Simulation summary

Compound; Case; Functional; Remark; Result
non-crystalline SiO2 with 4.1 surface OH groups per square nanometer; "reaction O-H* + Ru(tmm)(CO)3 → O-Ru(CO)3(tmm·H)* (Ru(tmm)(CO)3 = tricarbonyl(trimethylenemethane)ruthenium) at a full inhibitor layer of acetic acid (bound by AcOH + OH* → C2H3O2* + H2O; 3.4 per nm²), simulation cell cross-section 1.45 nm²"; rev-vdW-DF2//r2SCAN+rVV10; "not checked against measurements; an unconfirmed saddle; one patch of a glass that a learned potential made; the slab has a lower form"; "apparent barrier (transition state vs. separated reactants) 1.25 eV; surface reaction barrier starting from the adsorbed state 1.79 eV; ETS(inhibited) − ETS(uninhibited), each at its best site 1.01 eV"
non-crystalline Al2O3 with 7.2 surface OH groups per square nanometer; reaction InMe3 → InMe2* + Me* (InMe3 = trimethylindium), simulation cell cross-section 1.11 nm²; optB88-vdW//r2SCAN+rVV10; "r2SCAN+rVV10 missed its lab check on barriers; one patch of a glass that a learned potential made; the slab has a lower form"; apparent barrier (transition state vs. separated reactants) -0.88 eV
Si(100)-(2×1):H with one H per dimer atom; reaction Si-H* + SnCl4 → Si-Cl* + SnHCl3, simulation cell cross-section 1.18 nm²; HSE06-D3(BJ)//r2SCAN+rVV10 with a CCSD(T) cluster correction; r2SCAN+rVV10 missed its lab check on barriers; apparent barrier (transition state vs. separated reactants) 0.75 eV
OSG (SiCOH) with one methyl group per Si atom (modeled as Si22C22O33H66); reaction Si-O + H2 → Si-H + H-O of one molecule with one Si-O bond, arithmetic mean across 3 typical bonds; rev-vdW-DF2 on r2SCAN+rVV10 geometries; "barely checked against measurements; the glass is a bond-switching model; probably about 0.2 eV too low, to judge by coupled cluster on molecules"; "ΔE‡ (relative to the separated gas molecule and glass) 2.60 eV; reaction barrier measured from the molecule's most stable state beside the bond 2.53 eV"
hydroxylated monoclinic ZrO2(-111), with 4.5 bridging OH per nm²; "reaction O-[C6H11]* + Ru(EtCp)2 → O-Ru(EtCp)* + [C6H11]EtCp* (Ru(EtCp)2 = bis(ethylcyclopentadienyl)ruthenium) at a full inhibitor layer of 3-hexyne (bound by hexyne + H* → C6H11*; 3.0 per nm²), 1.33 nm² cell"; HSE06-D3(BJ)//r2SCAN+rVV10; "not checked against measurements; from a constrained structure, not a true saddle"; "apparent barrier (transition state vs. separated reactants) 7.85 eV; surface reaction barrier starting from the adsorbed state 8.55 eV"
La2Si2O7 glass; reaction La-O + H2O → La-OH + H-O of one molecule with one La-O bond, attack on the La of an LaO6 unit at one 2.16 Å bond chosen for a low saddle point, leaving O shared by 3 La at 127° and 138° to that bond; PBE0-D3(BJ) on r2SCAN+rVV10 geometries; "barely checked against measurements; a learned potential made the glass; probably about 0.2 eV too low, to judge by coupled cluster on molecules; the search is unsure in glasses with a metal; the attacked bond doesn't fully break; a higher saddle may lie on the way"; ΔE‡ (relative to the separated gas molecule and glass) -0.61 eV
clean Ru(0001); "reaction [C6H13S]* + Ru(tmm)(CO)3 → [C6H13S]Ru(tmm)(CO)2* + CO (Ru(tmm)(CO)3 = tricarbonyl(trimethylenemethane)ruthenium) at a full inhibitor layer of hexanethiol (bound by HexSH → C6H13S* + ½ H2; 5.7 per nm²), less one molecule per cell,, simulation cell cross-section 1.57 nm²"; r2SCAN+rVV10; "not checked against measurements; from a constrained structure, not a true saddle"; "apparent barrier (transition state vs. separated reactants) 1.88 eV; surface reaction barrier starting from the adsorbed state 2.46 eV"
In2O3 glass; reaction In-O + H2O → In-OH + H-O of one molecule with one In-O bond, one representative bond of length 2.23 Å between the attacked In (bound to 6 O) and the departing O (bound to 4 In, at 101°, 103° and 114° to the bond); rev-vdW-DF2 on r2SCAN+rVV10 geometries; "barely checked against measurements; a learned potential made the glass; other bonds change too; probably about 0.2 eV too low, to judge by coupled cluster on molecules; the search is unsure in glasses with a metal; includes a lasting rearrangement of the glass"; ΔE‡ (relative to the separated gas molecule and glass) 1.74 eV
amorphous Si3N4 with 4.3 NH2 and 4.3 NH per nm²; "reaction [C11H19O2]* + Ru(EtCp)2 → EtCp* + [C11H19O2]Ru(EtCp) (Ru(EtCp)2 = bis(ethylcyclopentadienyl)ruthenium) at a full inhibitor layer of 2,2,6,6-tetramethyl-3,5-heptanedione (enol) (bound by Hthd + NH2* → C11H19O2* + NH3; 1.7 per nm²), 1.16 nm² cell"; rev-vdW-DF2//r2SCAN+rVV10; "not checked against measurements; from a constrained structure, not a true saddle; its edge-sharing tetrahedra may be unusually reactive; one patch of a glass that a learned potential made; the slab has a lower form"; "apparent barrier (transition state vs. separated reactants) 9.81 eV; surface reaction barrier starting from the adsorbed state 10.54 eV"
clean Mo(110); "reaction MoO2Br2 → MoOBr2* + O* at a full inhibitor layer of acetylacetone (enol) (bound by Hacac → C5H7O2* + ½ H2; 3.3 per nm²), simulation cell cross-section 1.54 nm²"; optB88-vdW//r2SCAN+rVV10; "not checked against measurements; the top may be a constrained point on the way into the layer"; "apparent barrier (transition state vs. separated reactants) -0.15 eV; ETS(inhibited) − ETS(uninhibited), each at its best site 4.80 eV"
clean Pt(111); "reaction Ru(tmm)(CO)3 → C7H5O3Ru* + H* (by C-H scission; Ru(tmm)(CO)3 = tricarbonyl(trimethylenemethane)ruthenium) at a full inhibitor layer of butanethiol (bound by BuSH → C4H9S* + ½ H2; 5.4 per nm²), less one molecule per cell,, simulation cell cross-section 1.67 nm²"; optB88-vdW//r2SCAN+rVV10; "not checked against measurements; an unconfirmed saddle"; "apparent barrier (transition state vs. separated reactants) 0.61 eV; surface reaction barrier starting from the adsorbed state 1.41 eV; ETS(inhibited) − ETS(uninhibited), each at its best site 2.82 eV"
non-crystalline TiO2 with 4.1 surface OH groups per square nanometer; "reaction O-H* + MoO2Cl2 → O-MoO2Cl* + HCl at a full inhibitor layer of 3-hexyne (bound by hexyne + H* → C6H11*; 2.7 per nm²), less one molecule per cell,, simulation cell cross-section 1.46 nm²"; rev-vdW-DF2//r2SCAN+rVV10; "not checked against measurements; an unconfirmed saddle; one patch of a glass that a learned potential made"; "apparent barrier (transition state vs. separated reactants) -0.68 eV; surface reaction barrier starting from the adsorbed state 0.05 eV; ETS(inhibited) − ETS(uninhibited), each at its best site -0.07 eV"
fluorosilicate glass (SiOF) with 7% F (modelled as Si36F8O68); reaction Si-O + NH3 → Si-NH2 + H-O of one molecule with one Si-O bond, at one 1.62 Å bond picked as typical, with the attacked Si bonded to 4 O, and the leaving O to 2 Si at an angle of 142° to the bond; rev-vdW-DF2 on r2SCAN+rVV10 geometries; "barely checked against measurements; the glass is a bond-switching model; probably about 0.2 eV too low, to judge by coupled cluster on molecules"; ΔE‡ (relative to the separated gas molecule and glass) 1.37 eV
non-crystalline HfO2 with 6.7 surface OH groups per square nanometer; "reaction [C4H9S]* + Hf(NMe2)4 → NMe2* + [C4H9S]Hf(NMe2)3 (Hf(NMe2)4 = tetrakis(dimethylamido)hafnium) at a full inhibitor layer of butanethiol (bound by BuSH + OH* → C4H9S* + H2O; 3.3 per nm²), simulation cell cross-section 1.19 nm²"; rev-vdW-DF2//r2SCAN+rVV10; "not checked against measurements; from a constrained structure, not a true saddle; one patch of a glass that a learned potential made"; "apparent barrier (transition state vs. separated reactants) 0.31 eV; surface reaction barrier starting from the adsorbed state 1.08 eV"
bare Cu(111); reaction Si(nBu)(OH)3 → Si(nBu)(OH)2* + OH* (Si(nBu)(OH)3 = butyltrihydroxysilane), 0.88 nm² cell; rev-vdW-DF2//r2SCAN+rVV10; r2SCAN+rVV10 missed its lab check on barriers; apparent barrier (transition state vs. separated reactants) 0.55 eV
clean W(110); "reaction MoCp2H2 → MoH(C5H5)2* + H* (MoCp2H2 = bis(cyclopentadienyl)dihydridomolybdenum) at a full inhibitor layer of acetylacetone (enol) (bound by Hacac → C5H7O2* + ½ H2; 2.7 per nm²), simulation cell cross-section 1.48 nm²"; rev-vdW-DF2//r2SCAN+rVV10; "not checked against measurements; a higher saddle may lie on the way; from a constrained structure, not a true saddle; other bonds change too; the inhibitors move aside, over an unknown barrier; the top may be a constrained point on the way into the layer"; "apparent barrier (transition state vs. separated reactants) 2.44 eV; ETS(inhibited) − ETS(uninhibited), each at its best site 6.91 eV"